| Compound | Symmetry | Functional | Formation enthalpy [eV atom⁻¹] |
|---|---|---|---|
| ZrTiCu | I4mm | r2SCAN | -0.12 |